DFT results

We ran r2SCAN meta-GGA on Cu3Ir2 (R-3m, rhombohedral) and found that its mean atoms-in-molecules (AIM) basin volume for Ir is 14.7 Å3 and its mean atoms-in-molecules (AIM) basin volume for Cu is 11.7 Å3.
When MoYSi (Pnma, orthorhombic) is calculated with r2SCAN meta-GGA, the mean atoms-in-molecules (AIM) basin volume for Y is 15.1 Å3, the mean atoms-in-molecules (AIM) basin volume for Mo is 20.3 Å3 and the mean atoms-in-molecules (AIM) basin volume for Si is 22.1 Å3.
When ReCoSr2O6 (R-3, rhombohedral) is calculated with r²SCAN+U, the mean atoms-in-molecules (AIM) basin volume for Sr is 15.7 Å3, the mean atoms-in-molecules (AIM) basin volume for Co is 8.6 Å3, the mean atoms-in-molecules (AIM) basin volume for Re is 9.1 Å3 and the mean atoms-in-molecules (AIM) basin volume for O is 12.4 Å3.
We ran r2SCAN meta-GGA on Al3Ni4Ge (R3, rhombohedral) and found that its mean atoms-in-molecules (AIM) basin volume for Ni is 16.1 Å3, its mean atoms-in-molecules (AIM) basin volume for Al is 5.9 Å3 and its mean atoms-in-molecules (AIM) basin volume for Ge is 14.4 Å3.
We ran r2SCAN meta-GGA on PdRuY2C (P4/mmm, tetragonal) and found that its mean atoms-in-molecules (AIM) basin volume for Y is 15.0 Å3, its mean atoms-in-molecules (AIM) basin volume for Ru is 22.3 Å3, its mean atoms-in-molecules (AIM) basin volume for Pd is 28.8 Å3 and its mean atoms-in-molecules (AIM) basin volume for C is 12.4 Å3.
We ran r²SCAN+U+rVV10 on MnAg2K3Br9 (P-3m1, trigonal) and found that its mean atoms-in-molecules (AIM) basin volume for K is 24.4 Å3, its mean atoms-in-molecules (AIM) basin volume for Ag is 16.8 Å3, its mean atoms-in-molecules (AIM) basin volume for Mn is 11.1 Å3 and its mean atoms-in-molecules (AIM) basin volume for Br is 36.5 Å3.
We ran r²SCAN+rVV10 on ZnK6P5 (Pmmn, orthorhombic) and found that its mean atoms-in-molecules (AIM) basin volume for K is 23.4 Å3, its mean atoms-in-molecules (AIM) basin volume for Zn is 18.7 Å3 and its mean atoms-in-molecules (AIM) basin volume for P is 37.1 Å3.
We ran r2SCAN meta-GGA on Sc6ZnS5 (C2/m, monoclinic) and found that its mean atoms-in-molecules (AIM) basin volume for Zn is 26.4 Å3, its mean atoms-in-molecules (AIM) basin volume for Sc is 11.0 Å3 and its mean atoms-in-molecules (AIM) basin volume for S is 25.0 Å3.
We ran r2SCAN meta-GGA on AuCoMg2N (P4/mmm, tetragonal) and found that its mean atoms-in-molecules (AIM) basin volume for Mg is 5.2 Å3, its mean atoms-in-molecules (AIM) basin volume for Co is 13.4 Å3, its mean atoms-in-molecules (AIM) basin volume for Au is 30.7 Å3 and its mean atoms-in-molecules (AIM) basin volume for N is 13.7 Å3.
When U3O8(OH)2 (P-1) is calculated with r2SCAN meta-GGA, the mean atoms-in-molecules (AIM) basin volume for U is 14.7 Å3, the mean atoms-in-molecules (AIM) basin volume for O is 16.4 Å3 and the mean atoms-in-molecules (AIM) basin volume for H is 1.9 Å3.
We ran r²SCAN+rVV10 on LaIn2AlSe6 (C2/c) and found that its mean atoms-in-molecules (AIM) basin volume for La is 22.2 Å3, its mean atoms-in-molecules (AIM) basin volume for In is 21.0 Å3, its mean atoms-in-molecules (AIM) basin volume for Al is 6.6 Å3 and its mean atoms-in-molecules (AIM) basin volume for Se is 35.3 Å3.
When La6AsSe2S3 (C2/m, monoclinic) is calculated with r²SCAN+rVV10, the mean atoms-in-molecules (AIM) basin volume for La is 23.0 Å3, the mean atoms-in-molecules (AIM) basin volume for As is 33.9 Å3, the mean atoms-in-molecules (AIM) basin volume for Se is 32.6 Å3 and the mean atoms-in-molecules (AIM) basin volume for S is 28.5 Å3.
We ran r²SCAN+rVV10 on RbI2Br (Pnma, orthorhombic) and found that its mean atoms-in-molecules (AIM) basin volume for Rb is 28.8 Å3, its mean atoms-in-molecules (AIM) basin volume for I is 43.8 Å3 and its mean atoms-in-molecules (AIM) basin volume for Br is 40.1 Å3.
When La5BaSb6 (C2/m, monoclinic) is calculated with r²SCAN+rVV10, the mean atoms-in-molecules (AIM) basin volume for Ba is 28.0 Å3, the mean atoms-in-molecules (AIM) basin volume for La is 24.9 Å3 and the mean atoms-in-molecules (AIM) basin volume for Sb is 46.6 Å3.
We ran r2SCAN meta-GGA on NbTi2C3 (Pnma, orthorhombic) and found that its mean atoms-in-molecules (AIM) basin volume for Ti is 7.9 Å3, its mean atoms-in-molecules (AIM) basin volume for Nb is 10.5 Å3 and its mean atoms-in-molecules (AIM) basin volume for C is 12.3 Å3.
When NH4InBr3 (P-1) is calculated with r²SCAN+rVV10, the mean atoms-in-molecules (AIM) basin volume for N is 16.2 Å3, the mean atoms-in-molecules (AIM) basin volume for H is 3.2 Å3, the mean atoms-in-molecules (AIM) basin volume for In is 23.6 Å3 and the mean atoms-in-molecules (AIM) basin volume for Br is 38.5 Å3.